Computed values

When Ti4Mo (I4/m) is calculated with AM05, the density of states within about 0.2 eV of the Fermi level is 1.592 states/eV per atom.
We ran r2SCAN+D3(BJ) on Hf2PtTe6 (P-3m1) (remark: without LO-TO splitting) and found that its top optical phonon is 188 cm⁻¹.
When HfZrCo2Zn (Imm2) (+1.5% uniaxial strain along [010]) is calculated with DFT-PBEsol, the density of states within about 0.2 eV of the Fermi level is 0.898 states/eV per atom, the energy relative to the unstrained cell is 2.213 meV/atom and the uniaxial stress, positive in tension is 2.905 GPa.
We ran DFT-r2SCAN on RbNa2Sc3Se6 (Cm) and found that its energy of formation is -1.80 eV per atom.
We ran DFT-PBEsol on Sc6Bi2SbS3 (C2/m) (+1.6% uniaxial strain along [010], other dimensions held) (remark: without LO-TO splitting) and found that its top optical phonon is 312 cm⁻¹.
When LaAgCdSb2 (P3m1) is calculated with TASK, the hole mass (harmonic mean over directions) is 0.200 m_e.
When TaIrCu2 (I4/mmm) is calculated with DFT-PBEsol, the volume is 13.6 Å³ per atom.
We ran PBE0 on GaAl2BN4 (I-4) (at 6 GPa) and found that its calculated smallest direct gap is 5.091 eV.
We ran PET-OMAD-S (machine-learned potential) on Mg2NiAg (Fm-3m) and found that its bulk modulus is 80 GPa.
When In4Al2NSb2As3 (Pm) is calculated with PBEsol+D3(BJ) (remark: doubtful: it includes the strain energy of another functional's geometry), the energy of mixing from In4Al2NSb5 and In4Al2NAs5 in the Pm structure is 16.61 meV/atom.
We ran OFR2 on Ta2WSi6 (C222) and found that its density of states within about 0.2 eV of the Fermi level is 0.271 states/eV per atom.
When SnHf2SiO8 (C2/m) is calculated with DFT (LDA), the energy of formation is -3.10 eV per atom.